| Compound | Symmetry | System | Method | Remark | Result |
|---|---|---|---|---|---|
| Ti₄NO (110) | I4₁md, #109 | 12.3 Å thick film | DFT (r2SCAN) | doubtful: the cells may differ in a second way, such as a distortion that only some of them made, so their differences needn't come from the stated change | work function 3.47 eV |
| LuPo (110) | Fm3̄m, #225 | 10.9 Å thick film | hybrid DFT (HSE06) | - | calculated band gap 0.00 eV |
| Sc2Ag2Al | Cmmm | (110) surface, 8.4 Å film | OFR2 | - | work function 3.28 eV |
| Pb5CdS3Se3 | Pmm2 | Cl substituting for S (site 1 of 3), 1 in 6 | DFT (r2SCAN) | - | substitution energy -0.08 eV |
| Ti₂As | - | film with its surfaces parallel to the (001) planes, ≈14 Å thick, Ti → Zr substitution at the outermost Ti sites | DFT (PBEsol) | - | calculated band gap 0.00 eV |
| Ta₅VCrGa | Pmm2, #25 | - | DFT (PBEsol) | - | energy of mixing from V6CrGa and Ta6CrGa in the Pm-3 structure 27.36 meV/atom; Poisson's ratio (Hill average) 0.303; longitudinal speed of sound in a polycrystal 4.763 km/s; transverse speed of sound in a polycrystal 2.533 km/s; elastic Debye temperature 334.3 K |
| Mn₃Ga₂Al₂ | C2/m, #12 | - | SevenNet-l3i5 (machine-learned potential) | - | volume 13.5 Å³ per atom |
| WTiMo₂Se₈ | Imm2, #44 | - | hybrid DFT (HSE06) | - | density of states within about 0.4 eV of the Fermi level 0.200 states/eV per atom |
| WAl₄ | Cm, #8 | substitutional Sn on the Al site (site 2 of 7), 1 in every 24 substituted | optB88-vdW | - | density of states within about 0.4 eV of the Fermi level 0.275 states/eV per atom |
| In₃Ga₂As₃Sb₂ (010) | Imm2, #44 | 6.5 Å thick film | DFT (r2SCAN) | doubtful | work function 4.55 eV |
| SrMg₂I₆ | C2/m, #12 | atomically thin sheet, 1 monolayer | mTASK | - | electron affinity 1.00 eV |
| HgZn₄S₃Te₂ (010) | Cm, #8 | 4.1 Å thick film | hybrid DFT (HSE06) | - | electron affinity 3.06 eV |